When an O atom (bonded to 2 Ga at 1.77 to 1.79 Å) in glassy Ga2O3 (quenched sample no. 7, free of defects) is calculated with HSE06 on r²SCAN geometries (remark: such values missed their lab check; a learned potential made the glass), the ¹⁷O QCC (C_Q) is -6.69 MHz. We ran DD-RSH-CAM on Mn replacing Hf (Mn_{Hf}) in ordered Hf0.5Zr0.5O2 (space group P2_1, No. 4) (alloy with ordered site occupancies) (remark: less sure for a partly filled d or f shell; a charge may not be stable; the carriers may be the host's own; this method missed its lab check) and found that its (2+/+) charge transition level above the VBM is 1.10 eV, its (2+/+) charge transition level below the CBM is 5.62 eV, its (2-/3-) charge transition level above the VBM is 6.58 eV and its (2-/3-) charge transition level below the CBM is 0.14 eV. We ran r²SCAN+rVV10 on a Pca2_1 HfO2 (010) slab in vacuum (6 cation layers) (polar axis c, 2×1 cell, bare, 1 Si for Hf per 53 Å² cell, dopants in the middle layers) (remark: not checked against measurements) and found that its site-averaged silicon effective coordination number is 4.0, its mean Si bond distance is 1.682 angstrom, its average q_Bader(Si) is 3.21 e and its mean bond-vector change far from the dopant atoms is 0.07 angstrom. We ran r²SCAN with half a core hole on an O atom (neighbours Zn at 2.17 Å (which has 5 O), In at 2.27 Å (5 O), In at 2.28 Å (5 O), In at 2.30 Å (5 O), In at 2.31 Å (6 O); 2.33 Å from the defect) at an O vacancy (charge 0; the missing O was bonded to 3 In; nearest metals In at 1.7 Å, In at 2.3 Å, In at 2.5 Å, In at 3.0 Å and In at 3.2 Å) in a-InZnO (In:Zn = 2:1) (remark: such values missed their lab check; a learned potential made the glass; the structure isn't a minimum in HSE06) and found that its O K-edge XANES onset shift (same atom, with defect minus without) is -0.30 eV and its O K-edge absorption centroid shift relative to the same atom without the defect is -0.15 eV. When a surface Ir atom (bonded to 9 Ir, and to Ti of the adsorbate; 0.1 Å above the adsorbate-free surface's top heavy atom; one of 2 alike) beside the adsorbed product of the step Ti(NMe2)3* → Ti(NMe2)2* + NMe2* (earlier: Ti(NMe2)4 dissociates at its bond to NMe2) on bare Ir(111) (coverage 0.98 per nm²) is calculated with PBEsol ΔSCF on r²SCAN+rVV10 geometries (remark: its lab check passed, but had no case like this; the product may have lower forms), the EB(Ir 4f7/2) (EF = 0, calibrated to one experimental line) is 60.35 eV and the EB(Ir 4f7/2) − EB(substrate Ir 4f7/2) is -0.46 eV. We ran HISS on vanadium (V, which isn't a vacancy) on Al's site in rhombohedral LaAlO3 (space group R-3c) (net spin 1 μB at charge +1 and 2 μB at charge 0) (remark: such values missed their lab check) and found that its E(q = +1, Req of q = 0) − E(q = +1, Req of q = +1) is 1.12 eV, its HR factor, q = +1, starting at the q = 0 geometry is 22, its ħΩ (charge +1, +1/0 configuration coordinate) is 45 meV, its E(q = 0, Req of q = +1) − E(q = 0, Req of q = 0) is 1.14 eV, its HR factor, q = 0, starting at the q = +1 geometry is 23 and its ħΩ (charge 0, +1/0 configuration coordinate) is 43 meV. We ran r2SCAN meta-GGA on a hydroxyl's O at interstitial H (charge +1) in a-InZnO (In:Zn = 1:3) (remark: such values missed their lab check; a learned potential made the glass; some sites include a lasting rearrangement of the glass) and found that its 31-site mean of the magnitude of C_Q = eQV_zz/h for O-17 is 4.67 MHz, its 31-site minimum of the magnitude of C_Q = eQV_zz/h for O-17 is 2.22 MHz, its highest absolute value of C_Q(¹⁷O) across 31 sites is 6.65 MHz, its variability (1 SD) in the magnitude of the ¹⁷O QCC (C_Q) across 31 sites is 1.13 MHz, its mean magnitude of the ¹⁷O quadrupolar coupling constant C_Q over the 6 sites coordinated by 2 In and 1 Zn is 4.12 MHz and its mean magnitude of the ¹⁷O quadrupolar coupling constant C_Q over the 4 sites coordinated by 1 In and 1 Zn is 4.66 MHz. When B on Ga's site next to P on N's site in wurtzite GaN (space group P63mc) (charge 0, Cs symmetry, local vibrational mode: the 4th highest of 7, mostly of atoms other than the defect's B, in a phonon gap) is calculated with r2SCAN meta-GGA, the kinetic energy fraction of the mode localized on a P neighbor at 1.96 Å from the defect B is 0.45, the proportion of the vibrational mode's kinetic energy carried by an N neighbour 1.64 Å away from the B of the defect (greater share of 2 such neighbours) is 0.12, the fraction of the mode's kinetic energy on an N atom 1.64 Å from the defect's B (smaller fraction of 2 such atoms) is 0.12, the fraction of the mode's kinetic energy localized on the defect's B atom is 0.09, the mode kinetic energy fraction on the larger contributor of 2 nearby Ga atoms is 0.07 and the mode kinetic energy fraction on N at 1.65 Å from the defect's B is 0.05.